Q: What does r²SCAN+rVV10+SOC give for Be2Zn3S2Se3 in R3m?
A: The theoretical band gap is 2.4 eV.

Task: estimate the hybrid DFT (HSE06) result for LaYPtZn in Amm2.
Answer: density of states within about 0.2 eV of the Fermi level 0.726 states/eV per atom and mean Fermi velocity 3.472 10⁵ m/s

Task: estimate the DFT (PBEsol) result for AuRhO2 in R-3m (remark: doubtful: two programs disagree under PBEsol).
Answer: theoretical smallest direct gap 0.955 eV

Task: estimate the AM05 result for Hf3Fe2Ni in P4/mmm.
Answer: density of states within about 0.4 eV of the Fermi level 0.791 states/eV per atom

Q: What does DFT (PBEsol) give for AuTaO3 in R-3c (remark: without LO-TO splitting)?
A: The top optical phonon is 850 cm-1.

Q: What does SevenNet-l3i5 (machine-learned potential) give for Al6P2AsSb3 in P3m1 (at the lattice parameters of Ga6P2AsSb3)?
A: The lowest optical phonon at the zone centre (negative if imaginary) is 35.28 cm⁻¹.

Task: estimate the hybrid DFT (HSE06) result for Ag2CuSbSe4 in I-42m.
Answer: volume 26 Å³/atom

Task: estimate the DFT (PBEsol) result for Sc2AsS in R-3m.
Answer: volume 18 Å³/atom

Q: What does hybrid DFT (HSE06) give for CaAg in Cmcm?
A: The lowest optical phonon at the zone centre (negative if imaginary) is 74.93 cm⁻¹.

Task: estimate the DFT (r2SCAN) result for GaAl2N2P in Cm.
Answer: lattice constant a 5.814 Å, lattice constant b 3.348 Å, lattice constant c 8.433 Å, density 3.695 g/cm³, mean distance to the nearest neighbour 1.988 Å and mean distance from Ga to its 4 nearest neighbours 2.012 Å

Q: What does HSE12s give for Au5Al in Cmmm?
A: The density of states within about 0.2 eV of the Fermi level is 0.251 states/eV per atom.

Q: What does r²SCAN+rVV10 give for LaHBrI in P6_3mc?
A: The mean electron mass is 1.62 m_e.

Task: estimate the SCAN result for La2YSnN in P4/mmm (remark: doubtful: it includes the strain energy of another functional's geometry).
Answer: energy of formation -1.2 eV/atom

Q: What does DFT-LDA give for BaSrAl2Ga2O8 in P-3?
A: The energy of formation is -3.0 eV/atom.

In the lab, NiAl (Pm-3m) shows a density of 5.88 g/cm³ (polycrystal, 99.5% dense, field-sintered).
Q: What does DFT (r2SCAN) give for NiAl in Pmmn?
A: The lattice constant a is 2.668 Å, the lattice constant b is 4.345 Å, the lattice constant c is 4.195 Å, the density is 5.851 g/cm³ and the mean distance to the nearest neighbour is 2.456 Å.

Q: What does HISS give for HfAu3 in I4/mmm?
A: The volume is 18 Å³/atom.

Q: What does revPBE0 give for NaYSeTe in R3m?
A: The theoretical band gap is 2.8 eV.

Task: estimate the DFT (r2SCAN) result for SrZrN2 in P4/nmm (at the lattice parameters of SrTiN2).
Answer: mean distance to the nearest neighbour 2.075 Å and mean distance from the Zr site to its 5 nearest neighbours 2.059 Å

Task: estimate the HSEsol result for Na2CdSiSe4 in I-42m.
Answer: theoretical band gap 2.6 eV

Task: estimate the SevenNet-0 (machine-learned potential) result for PdCu2Sn4 in R-3m (remark: without LO-TO splitting).
Answer: top optical phonon 181 cm-1

Q: What does DFT-LDA give for Mg5Se3Te2 in R3m?
A: The hole mass (harmonic mean over directions) is 0.466 m_e.

Task: estimate the PET-MAD-S 1.6 (machine-learned potential) result for BaCaAg2As2 in P-3m1 (+1% biaxial strain parallel to (11-20)) (remark: without LO-TO splitting).
Answer: top optical phonon 192 cm-1

Task: estimate the DFT (PBEsol) result for CrNi5 in P-62m.
Answer: elastic constant C13 152.1 GPa, elastic constant C33 418.5 GPa, elastic constant C44 63.44 GPa, largest spin moment on one atom 0.278 μB, Poisson's ratio (Hill average) 0.338 and longitudinal speed of sound in a polycrystal 6.293 km/s

Task: estimate the RPA@r²SCAN result for Ti4VC4 in I4/m.
Answer: energy of formation -0.8 eV/atom

Q: What does DFT (r2SCAN) give for Zr4Rh4As3P in P-43m?
A: The density is 7.762 g/cm³, the mean distance to the nearest neighbour is 2.608 Å, the lattice constant a is 6.045 Å, the mean distance from As to its 4 nearest neighbours is 2.627 Å and the mean distance from P to its 4 nearest neighbours is 2.588 Å.

Q: What does DFT (r2SCAN) give for Mn3Pt2 in P4/mmm (uniaxially strained by -2% along [100]) (remark: not the ground state; doubtful)?
A: The volume is 15 Å³/atom.

Task: estimate the CHGNet 0.3.0 (machine-learned potential) result for Pt4AlGa3Ge4 in P-43m (uniaxially strained by +1% along [001]).
Answer: energy relative to the unstrained cell -0.022 meV/atom and uniaxial stress, positive in tension -0.134 GPa

Q: What does r²SCAN+D3(BJ) give for Hg4Br5ClI2 in Fmm2?
A: The energy of formation is -0.7 eV/atom.

Q: What does DFT-LDA give for TaW2Mo in C2/m?
A: The volume is 16 Å³/atom.

Q: What does DFT (r2SCAN) give for Ti3TaN2 in Imm2?
A: The volume is 13 Å³/atom.

Q: What does B3LYP give for Sr2Sc3InO8 in Cm?
A: The lowest optical phonon at the zone centre (negative if imaginary) is 78.15 cm⁻¹.

Q: What does optB88-vdW give for Hf3Te2 in I4/mmm (-0.75% biaxial strain parallel to (001))?
A: The theoretical band gap is 0.0 eV.